The reaction SiH3* + H* → SiH2* + H2(g) (elimination from an adsorbed fragment; the group's H leaves with the other site's H) at two bonded surface atoms (Si-SiH3 and Si-H) on H/Si(110) surface, H-covered everywhere but the reaction site (1.25 nm² surface cell) was studied in r2SCAN+rVV10, where its zero-point correction to the activation barrier equals -0.09 eV.

The reaction O-H* + SiH3(NiPr2) → O-SiH3* + HNiPr2 (first ligand exchange) on α-cristobalite SiO2(101) with 4.9 single silanols per nm² (1.63 nm² cell) was studied in r2SCAN+rVV10, where its zero-point correction to the activation barrier (from the adsorbed state) equals 0.06 eV, its zero-point correction to the transition-state energy (relative to the separated reactants) equals 0.06 eV, its zero-point correction to the adsorption energy before reaction equals 0.00 eV and its zero-point correction to the reaction energy (from the separated reactants to the separated products) equals 0.03 eV.